First-principles data

Compound; Space group; Case; expt.; Method; Remark; Result
RuGa2; No. 123; -; -; DFT-r2SCAN; -; cell volume per atom 16.7 Å³/atom
CrRh2; No. 62; -; -; DFT-PBEsol; -; Debye temperature ΘD from the average sound velocity 522.2 K
FePt5; No. 12; (100)-plane biaxial strain: +1%; -; DFT-PBEsol; -; "maximum first-shell bond length around iron 2.767 Å; strain perpendicular to the (100) plane -1.290 %"
AlMo5; No. 65; (010)-plane biaxial strain: +1.5%; -; DFT-PBEsol; -; "DOS within ~0.2 eV of EF 0.824 states/eV per atom; strain energy per atom 6.881 meV/atom; avg. in-plane stress (+ = tension) 4.951 GPa"
Ti3NbCo2; P4/mmm; -; -; DFT-PBEsol; -; B0 175 GPa
CaO6Cl2; No. 15; same cell size and shape as CaO6Br2; -; r2SCAN+rVV10; -; calculated direct gap Eg,dir 5.414 eV
Ca2ScCu4Ge3; P-4m2; -; -; AM05; -; calculated energy band gap 0.00 eV
Fe3Ir; No. 123; (001)-plane biaxial strain: +3.6%; -; DFT-r2SCAN; -; magnetic moment 2.46 μ_B/atom
Gd2O2Te; No. 139; -; -; DFT-PBEsol; -; maximum atom-resolved spin moment 6.764 Bohr magnetons
CdMgS2; No. 122; -; -; DFT-HSE06; -; E_f -1.15 eV/atom
Ag2HgGeSe2Te2; P1; -; -; OFR2; doubtful: the gap is so narrow that the bands may be crossed or inverted; calculated energy band gap 0.13 eV
Cs2InCl5; No. 123; under uniaxial strain of +0.5% in the [100] direction; -; DFT-r2SCAN; doubtful; direction-averaged hole mass mh (harmonic mean) 1.799 m₀
N; C2221; at 0.5 GPa; N2 (solid) at ambient pressure: refractive index = 1.22 (at 488 nm, 60 K); HSE06+D3; -; "strong optical absorption onset E_onset at 10 μm⁻¹ 10.20 eV; power reflection coefficient at 589 nm 2.468 %; index of refraction at 589 nm 1.373; 589 nm extinction coefficient 0.000; index of refraction at 193 nm 1.454; 193 nm extinction coefficient 0.000"
Mo2IrNiSi2; No. 216; -; -; optPBE-vdW; doubtful: it includes the strain energy of another functional's geometry; E_f -0.04 eV/atom
SnPbGe2; No. 8; -; -; DFT-PBEsol; -; cell volume per atom 29.8 Å³/atom
In4NSb3; No. 23; at 4 GPa; -; DFT-PBEsol; doubtful: the k-mesh, or the interpolation on it, may be too coarse; DOS within ~0.2 eV of EF 0.470 states/eV per atom